Calculated properties

Q: What does transition-state theory on r2SCAN+rVV10 (no better than guessing on published processes) give for the initial uptake of HfCl4 after the inhibitor butylphosphonic acid (100 Pa; a full layer wherever it stays) on model Cu native oxide (Cu$_{2}$O(100), [μ-OH] = 5.6 nm⁻²) vs. a-SiO$_{2}$ ([OH] = 4.1 nm⁻²) (partial pressure of the precursor: 10 Pa) (remark: this method missed its lab check on sticking probabilities; first steps on ideal surfaces, not a film's selectivity; one patch of a glass that a learned potential made; the slab has a lower form; this approach missed its lab check on selectivity; uptake on SiO2 may be too high; uptake on oxidised Cu may be too low)?
A: The orders of magnitude in uptake-rate ratio, oxidized Cu over SiO$_{2}$, at 150 °C is -52.5, the orders of magnitude in uptake-rate ratio, oxidized Cu over SiO$_{2}$, at 250 °C is -43.2 and the orders of magnitude in uptake-rate ratio, oxidized Cu over SiO$_{2}$, at 350 °C is -36.9.